tetragonal Sr₂CaMgO₄ in I4̄m2 was studied in r²SCAN (remark: doubtful: the cell and its end members may not have kept one structure), where its energy of mixing from SrCaO2 and SrMgO2 in the I41/amd structure equals 26.32 meV/atom.